Simulation summary

ordered Sn0.3Si0.7 (space group No. 119) / hybrid DFT (HSE06) / volume per atom: 23.9 Å³/atom
W2IrNi (space group No. 25) / DFT (PBEsol) / volume per atom: 13.9 Å³/atom